Computed values

According to r2SCAN+rVV10//rev-vdW-DF2, the reaction HI* → H* + I* on Ir(111) precovered with 13.6 F per nm² (1.03 nm² cell) (remark: the same calculation in rev-vdW-DF2 missed its lab check on clean surfaces' barriers; an adsorbed state may be short-lived) has an activation energy (Ea) relative to the adsorbed reactant state of 0.31 eV.
According to harmonic transition-state theory on optB88-vdW//rev-vdW-DF2, the reaction SiH3CH3* → CH3* + SiH3* on Si-terminated PtSi(011) (axes b < a < c) precovered with 4.4 PF3 per nm² (1.58 nm² cell) (remark: the same calculation in rev-vdW-DF2 missed its lab check on clean surfaces' barriers; the layer rearranges into a lower form than its reference; counts from the reactant's rearranged layer; the search may have missed a lower arrangement of the layer) has a log10 of the rate constant of the forward reaction in s⁻¹ at 200 °C of -3.8, a log10 of the rate constant of the forward reaction in s⁻¹ at 300 °C of -1.3 and a log10 of the rate constant of the forward reaction in s⁻¹ at 400 °C of 0.4.